First-principles data

According to HSE06, CaPdGa2Ge (space group I4mm) has an elastic stiffness coefficient c33 of 159.4 GPa, an elastic stiffness coefficient c44 of 37.87 GPa, a Poisson's ratio from the Hill-averaged bulk and shear moduli of 0.295, a longitudinal acoustic velocity (polycrystalline average) of 4.601 km s⁻¹, a polycrystalline shear wave velocity of 2.479 km s⁻¹ and a Debye characteristic temperature from elastic data of 307.8 K.
According to PBEsol, Ti2VCu (space group P42/mmc) has an elastic stiffness coefficient c33 of 303.9 GPa, an elastic stiffness coefficient c44 of 68.00 GPa, a Poisson's ratio from the Hill-averaged bulk and shear moduli of 0.280, a longitudinal acoustic velocity (polycrystalline average) of 6.451 km s⁻¹, a polycrystalline shear wave velocity of 3.566 km s⁻¹ and a Debye characteristic temperature from elastic data of 490.5 K.
At the PBEsol level, MgRu2Ge2 (space group I4/mmm) shows an elastic stiffness coefficient c33 of 207.0 GPa, an elastic stiffness coefficient c44 of 21.22 GPa, a direction-averaged ωp of 2.561 eV, a basal-plane Drude plasma energy ħω_p of 2.837 eV, a ħω_p,c of 1.892 eV and a direction-averaged ρλ of 33.59 10⁻¹⁶ Ω m².
At the HSE06 level, Ca2Pd3In (space group R-3m) shows an elastic stiffness coefficient c33 of 164.6 GPa, an elastic stiffness coefficient c44 of 25.34 GPa, a Poisson's ratio from the Hill-averaged bulk and shear moduli of 0.317, a longitudinal acoustic velocity (polycrystalline average) of 4.252 km s⁻¹, a polycrystalline shear wave velocity of 2.200 km s⁻¹ and a Debye characteristic temperature from elastic data of 267.5 K.